{"formula": "orthorhombic BaB₄O₇ (barium tetraborate)", "sg": "Pmn2₁, no. 31", "case": "(110) surface", "xc": "r²SCAN", "surface energy [J/m²]": 0.9}
{"formula": "monoclinic Bi₂Mg₁₀Te₇(31-1) surface", "sg": "C2, no. 5", "xc": "r2SCAN+rVV10", "surface energy [J/m²]": 0.5}
{"formula": "rhombohedral HfMgO₆ScTi(10-14) surface", "sg": "R3, no. 146", "xc": "r²SCAN", "surface energy [J/m²]": 1.4}
{"formula": "monoclinic O₁₄S₂Sb₂Te(001) surface", "sg": "C2/m, no. 12", "xc": "r2SCAN+rVV10", "surface energy [J/m²]": 0.1}